Simulation summary

When CdF6NaY (space group Imm2, No. 44) is calculated with r2SCAN, the crystallographic density D_x is 4.77 g/cm³, the energy relative to competing phases is 22 meV/atom and the cohesion energy is 4.75 eV per atom.
We ran r2SCAN on Sr2Ca(BO3)2 (space group C2/m) and found that its crystallographic density D_x is 4.01 g/cm³, its energy relative to competing phases is 3 meV/atom and its cohesion energy is 6.30 eV per atom.